Computed values

| Crystal | Case | Method | Remark | Favored charge state with the Fermi energy at the 4H-SiC VBM [e] | Stable charge q for a Fermi energy at the 4H-SiC conduction-band edge [e] |
|---|---|---|---|---|---|
| regular C-C bond with added O near the interface of SiO2 on the polar faces of 4H-SiC (model 4) | 1.1 Å into the 4H-SiC from interface 1, the Si face, (0001), of 4H-SiC against SiO2 | HISS | one site in one model; shallow levels aren't counted; the passivant doesn't stay bonded at the defect; the defect moves or rebonds away from this site; includes a wider rearrangement of the stack | 2 | 0.00 |